Computed values

isolated Os⁰–Tl⁰ atom pair, lowest-energy state found, zero impact parameter, as a function of c.m. collision energy | scalar-relativistic CCSD(T) (remark: not checked against measurements; lacks spin-orbit coupling, which matters here; less sure, as one determinant describes the pair poorly) | r_min(E = 1 eV) 2.116 Å | r_min(E = 3 eV) 2.011 Å | r_min(E = 10 eV) 1.819 Å | r_min(E = 30 eV) 1.579 Å